Calculated properties

Mg8C8GeN15 in R3m, two dopants in close proximity
functional: DFT (r2SCAN)
net spin magnetic moment per cell: 2 μB
largest local spin magnetic moment μ_spin: 0.228 μB
pair interaction energy (negative = attractive): -2.682 eV

Ca3NSb in P63/mmc, Sn substituting for Sb, 1 in 6
functional: DFT-PBEsol
remark: doubtful
net spin magnetic moment per cell: 0.106 μB
largest local spin magnetic moment μ_spin: 0.012 μB

chalcopyrite GaCuSe2, Hf_Ga center, with 25% hafnium
functional: rSCAN
net spin magnetic moment per cell: 0.956 μB
largest local spin magnetic moment μ_spin: 0.427 μB

Y3O4Br in Cmcm, S_Br center, sublattice concentration 1/4
functional: DFT (LDA)
net spin magnetic moment per cell: 1 μB
largest local spin magnetic moment μ_spin: 0.766 μB

Ba2CrNbO6 in Fm-3m, Sc substituting for Cr, 1 in 4
functional: mBEEF
remark: not the ground state
net spin magnetic moment per cell: 9 μB
largest local spin magnetic moment μ_spin: 2.849 μB

TiCaN2 in Pmmn, Si_N center (6-fold site), sublattice concentration 1/16
functional: r²SCAN+D3(BJ)
net spin magnetic moment per cell: 1 μB
largest local spin magnetic moment μ_spin: 0.284 μB

InKBr3 in P-3, Sr_K center (9-fold site), sublattice concentration 1/8
functional: r²SCAN+D3(BJ)-ATM
net spin magnetic moment per cell: 1 μB
largest local spin magnetic moment μ_spin: 0.217 μB

β-Sr2SiO4 in P21/c, Mg_Si center, sublattice concentration 1/4
functional: TASK
net spin magnetic moment per cell: 1.998 μB
largest local spin magnetic moment μ_spin: 0.587 μB

ZnPVO5 in C2/c, neutral Zn vacancy, 32-atom cell
functional: SCAN+rVV10
net spin magnetic moment per cell: 5.999 μB
largest local spin magnetic moment μ_spin: 1.511 μB

PbCdO3 in R-3, P_O center, sublattice concentration 1/18
functional: DFT-PBEsol
remark: doubtful: the moment doesn't fit the electron count, so bands are partly filled on this k-mesh
net spin magnetic moment per cell: 0.832 μB
largest local spin magnetic moment μ_spin: 0.367 μB

TiBr2 in C2/m, Vac_Br^0 center (site 2 of 2), 36-atom supercell
functional: GAM
net spin magnetic moment per cell: 1 μB
largest local spin magnetic moment μ_spin: 0.890 μB

K2HSBr in P21/m, Ba substituting for K (7-fold site), 1 in 12
functional: optB88-vdW
remark: doubtful: the moment doesn't fit the electron count, so bands are partly filled on this k-mesh
net spin magnetic moment per cell: 0.888 μB
largest local spin magnetic moment μ_spin: 0.039 μB

geikielite (TiMgO3) in R-3, Pd_Mg center, sublattice concentration 1/8
functional: DFT (r2SCAN)
net spin magnetic moment per cell: 2 μB
largest local spin magnetic moment μ_spin: 1.284 μB

monoclinic NbAlO4, Hf_Nb center, sublattice concentration 1/6
functional: DFT (r2SCAN)
net spin magnetic moment per cell: 1 μB
largest local spin magnetic moment μ_spin: 0.624 μB

BGO (Bi4Ge3O12), Cr_Bi center, sublattice concentration 1/8
functional: SCAN
net spin magnetic moment per cell: 3 μB
largest local spin magnetic moment μ_spin: 2.813 μB

Al2Ga2P3Sb in P3m1, Ge_Al center (next to 3 P and 1 Sb), with 25% germanium
functional: hybrid DFT (HSE06)
remark: doubtful
net spin magnetic moment per cell: 0.250 μB
largest local spin magnetic moment μ_spin: 0.059 μB

CdLi2SiO4 in Pmn21, B_Si center, sublattice concentration 1/4
functional: r²SCAN+SOC
net spin magnetic moment per cell: 0.999 μB
largest local spin magnetic moment μ_spin: 0.444 μB
largest magnitude of the atomic orbital moment μ_L: 0.004 μB

MgSe2 in Pnnm, Vac_Mg^0 center, 24-atom supercell
functional: DSH
remark: doubtful
net spin magnetic moment per cell: 0.000 μB

AlFe2Mn in I4/mmm, Au_Fe center, sublattice concentration 1/16
functional: DFT (LDA)
remark: doubtful: the moment doesn't fit the electron count, so bands are partly filled on this k-mesh
net spin magnetic moment per cell: 2.007 μB
largest local spin magnetic moment μ_spin: 2.291 μB

SnZrSr2O6 in P21/c, Bi_Sn center, sublattice concentration 1/4
functional: r²SCAN+rVV10
remark: doubtful: the moment doesn't fit the electron count, so bands are partly filled on this k-mesh
net spin magnetic moment per cell: 0.778 μB
largest local spin magnetic moment μ_spin: 0.137 μB

SiO2 in P1, Br_O center (site 3 of 8), sublattice concentration 1/32
functional: DFT (r2SCAN)
net spin magnetic moment per cell: 1 μB
largest local spin magnetic moment μ_spin: 0.295 μB

Sr2H3B5O11 in C2, F substituting for O (site 6 of 6), 1 in 22
functional: DFT (r2SCAN)
remark: doubtful: the cell isn't fully relaxed
net spin magnetic moment per cell: 1 μB
largest local spin magnetic moment μ_spin: 0.044 μB

SnCdNa2O4 in P2/m, Vac_Na^0 center (site 1 of 2), 32-atom supercell
functional: r²SCAN+D3(BJ)
net spin magnetic moment per cell: 1 μB
largest local spin magnetic moment μ_spin: 0.118 μB

Ge3Si3N8 in Cc, Vac_N^0 center (site 6 of 8), 28-atom supercell
functional: LAK
net spin magnetic moment per cell: 1 μB
largest local spin magnetic moment μ_spin: 0.194 μB